Within r2SCAN molecular dynamics, the recoil ejection of HCl from the surface of α-quartz SiO2(0001) with 9.7 geminal silanols per nm², then modified (added HCl: 0.7 per nm²) (kick along the outward normal to the group HCl as a whole, which has no covalent bonds to the surface and whose Cl is outermost, 1.44 nm² cell at 0 K, one trajectory after a recoil of 0.4004 eV) is found to have a normal kinetic energy of HCl at 37.3 fs of 0.29 eV, a normal kinetic energy of HCl at 83.8 fs of 0.15 eV and a normal kinetic energy of HCl at 157.3 fs of 0.06 eV.